Simulation summary

According to PBE, ZnO (space group F-43m) (remark: doubtful) has a mean electronic relative permittivity of 6.100. Measurements on ZnO (wurtzite, P63mc) find an electronic permittivity of 3.75. At the PBE+U level, Cr2SeO4F2 (space group C2/c) shows a lattice constant a of 14.54 Å, a lattice constant b of 4.689 Å, a lattice constant c of 8.554 Å and a β of the conventional cell of 122.6 °. At the PBEsol level, IrNi3GeSi3 (space group Pm) shows a density of 8.495 g/cm³, a mean distance to the nearest neighbour of 2.317 Å, a lattice constant a of 5.223 Å, a lattice constant b of 3.385 Å, a lattice constant c of 5.806 Å and a β of the conventional cell of 90.13 °. According to PBEsol, MnFeCo2 (space group P2/m) has a volume of 10.9 Å³ per atom. At the MACE-MPA-0 (machine-learned potential) level, BaCaHf2O6 (space group Amm2) (remark: without LO-TO splitting) shows a highest zone-center phonon of 785 cm⁻¹. At the LDA level, Zn3S2Se (space group P31m) (remark: doubtful: it includes the strain energy of another functional's geometry) shows a formation energy of -0.84 eV per atom. At the PBE level, NbWMo (space group P3m1) (-3% biaxial strain in (0001), no Poisson relaxation) (remark: doubtful: the average over energy may be far from the value at the Fermi level itself, and can even change the other way) shows a density of states within about 0.2 eV of the Fermi level of 0.470 states/eV per atom. At the SevenNet-l3i5 (machine-learned potential) level, C11b Hf2Cu (+1.6% equibiaxial strain in (001)) shows a lowest optical phonon at the zone centre (negative if imaginary) of 94.28 cm⁻¹.